Simulation summary

When a thin film exposing the (010) face of TaRu (thickness ~10 Å, Ni replacing the outermost Ru atoms) is calculated with HSE12s, the electron work function is 5.04 eV.
When a Mg2ZnS2Se(1 0 0) slab [Cmc21, no. 36] (17.9 Å thick film) is calculated with r2SCAN+D4, the EA is 2.75 eV.
When K2CaBr4 [C2/m, no. 12] is calculated with PET-OMat-S (machine-learned potential), the lowest zone-center optical phonon frequency (negative if imaginary) is 40.85 1/cm.
We ran SOGGA on an InAl2As3(0 1 0) slab [Cc, no. 9] (18.5 Å thick film) (remark: doubtful: it includes the strain energy of another functional's geometry) and found that its specific surface energy is 0.70 J m-2.
When a Ca2MgPt2(1 0 0) slab [Immm, no. 71] (4.3 Å thick film) is calculated with r2SCAN+rVV10+SOC (remark: doubtful), the near-Fermi-level density of states (DOS, window half-width ≈ 0.2 eV) is 0.496 states/eV per atom.
When substitutional bromine on the selenium site (Br_Se) (next to 2 Cd and 2 Zn) in ordered Cd0.375Zn0.625S0.625Se0.375 [Cm, no. 8] (1 of 6 replaced) is calculated with DFT-r2SCAN, the theoretical maximum bandgap in the neighbourhood of the Fermi energy is 1.508 eV and the theoretical gap between the highest occupied and lowest unoccupied levels is 0.000 eV.
When the (010) surface of Cd3SeTe2 [Cc] (20.2 Å film) is calculated with DFT-r2SCAN, the specific surface energy is 0.31 J m-2.
When a Sr5Ga2(1 0 0) slab [C2/c, no. 15] (9.0 Å thick film) is calculated with optB88-vdW (remark: doubtful: it includes the strain energy of another functional's geometry), the specific surface energy is 0.51 J m-2.
When the (311) surface of NbIr3 [Pm-3m] (7.0 Å film) is calculated with DFT-r2SCAN, the specific surface energy is 3.43 J m-2.
When NbFe [Pm-3m] is calculated with mBEEF, the magnetic moment per atom is 0.57 μB/atom.
We ran PET-MAD-S 1.6 (machine-learned potential) on Zr3RhPd2Al3 [P-62m, no. 189] (remark: doubtful: it relaxed to a cell whose proportions differ from the given one's by over 8%; without LO-TO splitting) and found that its maximum zone-center phonon frequency (no LO-TO splitting) is 339 1/cm.
We ran DFT-r2SCAN on CaLa6Te8 [I4/mmm, no. 139] (remark: doubtful) and found that its near-Fermi-level density of states (DOS, window half-width ≈ 0.4 eV) is 0.449 states/eV per atom.